First-principles data

compound & space group & case & method & remark & result \\
\hline
H loss from C2H4* to give CH2CH* and H* on the Si-terminated (210) facet of HfSi (axis convention b < c < a) & - & - & RPBE//rev-vdW-DF2 & not checked against measurements & energy change of the surface reaction, each species adsorbed on its own 0.18 eV \\
h-boron nitride & - & complex formed by a H interstitial and a N monovacancy, at the measured lattice, charge 0, atom: B with 2 N at 1.44 to 1.51 Å, 1.3 Å from the defect & r²SCAN & the vacancy's electrons may be shared out unevenly & B Bader charge q (ground state) 1.49 e; Bader charge difference Δq of B (defective minus pristine crystal) -0.73 e \\
the gas-phase protolysis WH3Cl3 + H2 → WH4Cl2 + HCl & - & - & ωB97X-D3(BJ) & - & ΔS_rxn at 298 K and 1 bar 35.8 J/(mol K); zero-point vibrational energy contribution to the heat of reaction 6.4 kJ mol⁻¹ \\
amorphous In-Zn-O with In:Zn = 1:2 & - & Zn atom (bonded to 4 O; 2.73 Å from the defect) at an O vacancy holding one H (charge +1; as H on metal; the missing O was bonded to 2 In and 2 Zn; nearest metals Zn at 1.9 Å, In at 2.1 Å, In at 2.2 Å, Zn at 2.7 Å and Zn at 3.4 Å) & HSE06 on r2SCAN geometries & such values missed their lab check; a learned potential made the glass; includes a lasting rearrangement of the glass & QCC C_Q for Zn-67 26.9 MHz \\
aluminum on the silicon site near the interface of SiO2 on polar-face Al0.25Ga0.75N & - & a-SiO2, 5.9 Å from interface 1 on metal-polar Al0.25Ga0.75N(0001), site with 4 O neighbours & HSE06 & one site in one model; involves a charge at which the stack's own anions bond to each other; this method missed its lab check; includes rebonding & ΔQ (+1/0) 6.1 amu^½ Å \\
AbC CbA-derived PtSSe/ZrS2 bilayer with the upper PtSSe layer translated by 1/6 of the long diagonal, S-Pt-Se from the bottom & - & heterostructure strained to a common lattice, labels start at the bottom plane, capital letters mark anions, AbC AcB stacking sits at 1/3 & r2SCAN+rVV10 & not checked against measurements & total energy minus that of the AbC AcB-stacked structure 51.42 meV per unit cell; interlayer distance between facing atomic planes 3.325 angstrom; change in electrostatic potential from the bottom vacuum to the top vacuum 796.0 mV \\
Co substituting for Ni at the coincidence interface of NiAl(110) with Si-terminated 3C-SiC(111) & - & substituting for Ni 0.9 Å from the interface plane, one solute atom per 1.16 nm², matched at 10:14 surface cells, rotated by 10.9°, SiC strained by 1.4% and -0.6% & r²SCAN & not checked against measurements; an idealized interface, with no sites tried inside the SiC & solute binding energy relative to a substitutional site in bulk NiAl, negative if bound -0.07 eV \\
hydroxylated α-cristobalite SiO2(101) (single silanols, 4.9 OH/nm²) & - & N atom (in C6H17N3Zr; bonded to 2 C and Zr; accepting an H bond from O) of the adsorbed product of the step O-Zr(NMe2)3* + O → O-Zr(NMe2)2(NMeCH2)* + OH (earlier: Zr(NMe2)4 binds at O-H and loses NMe2 as HNMe2), at a coverage of 0.61/nm² & r2SCAN ΔSCF on r2SCAN+rVV10 geometries & its lab check passed, but had no case like this; the product may have lower forms & N 1s binding energy (referenced to the vacuum level of the adsorbate-free surface, calibrated to one measured line) 403.62 eV \\
OH-terminated α-Al2O3(0001) with 15.3 bridging OH nm⁻² & - & band of the C-C stretch of CH3 bonded to C (mixed with the C-C stretch of CH2 bonded to C and Si; one mode per cell) at the reacting site after the step O-H* + Si(nPr)Cl3 → O-Si(nPr)Cl2* + HCl, 1.4 nm² per periodic cell & PBEsol & not checked against measurements; the product may have lower forms & integrated IR absorption intensity per cell, polarised along the surface normal 0.4 km/mol \\
adsorbed Ti cluster of size n = 5 on Ag(111) & - & lowest in energy among the heaped or upright isomers & r2SCAN+rVV10 & - & closest Ti···Ti contact within the cluster 2.47 angstrom; closest contact with a surface Ag atom 2.77 angstrom; overall charge state of the cluster from Bader charge analysis 2.17 e; net spin magnetization of the cluster by Hirshfeld partitioning 6.4 μ_B; cluster–support adhesion energy, E_adh (gas-phase cluster fixed in the adsorbed geometry as reference, positive for binding) 7.54 eV \\
bare Co(0001) & - & reaction AlMe2* → AlMe* + Me* (further dissociation; following AlMe3 → AlMe2* + Me*; the grafted Al is bonded to three Co of the surface), 0.84 nm² cell & rev-vdW-DF2//r2SCAN+rVV10 & not checked against measurements & energy change of the reaction -0.45 eV; reaction energy for forming the product at the most favourable site found -0.46 eV \\
a-In–Ga–Zn–O with cation ratio In:Ga:Zn = 2:1:3 & - & O atom (bonded to 2 In, 1 Ga and 2 Zn; 3.07 Å from the defect) at an O vacancy (charge +2; the missing O was bonded to 2 In and 1 Zn; nearest metals In at 2.3 Å, In at 2.5 Å, Zn at 2.8 Å, Ga at 2.9 Å and Ga at 3.0 Å) & r²SCAN & such values missed their lab check; a learned potential made the glass; the sign means little, as η is near 1 & C_Q(¹⁷O) 3.33 MHz; asymmetry parameter η of the electric field gradient tensor 0.92 \\
HfO2 & P42/nmc & La on Hf's site, with the pure elements as reservoirs & HSE06 & a hybrid suits this metal reservoir poorly; not checked against measurements & E_f(q = +1, EF = E_VBM) 1.78 eV \\
niobium disilicide (NbSi2) & P6222 & Ta incorporated on the Nb sublattice & r²SCAN & not checked against measurements & heat of solution of tantalum (references: bulk Ta and bulk Nb) 0.22 eV \\
HZO (HfZrO4) & Pc & complex formed by a H interstitial and W incorporated on the Hf sublattice, N↑ − N↓ equivalent to 0 μB at q = +3 and 1 μB at q = +2 & HISS & the pair isn't bound at some charges; this method missed its lab check & (2+/3+) triple donor level above the valence band 3.26 eV; (2+/3+) triple donor level below the conduction band 3.24 eV \\
a W vacancy near the interface of amorphous HfO2 on monolayer WS2 & - & 3.1 Å into the monolayer WS2 from interface 2, at a site bonded to 6 S, Fermi level at the VBM of monolayer WS2, against bcc W & HISS & one site in one model; the carrier is trapped on other atoms nearby; not converged with the cell's size; a hybrid's energy for a metal is a doubtful reference; not checked against measurements & defect formation energy E_f for q = +1 6.93 eV \\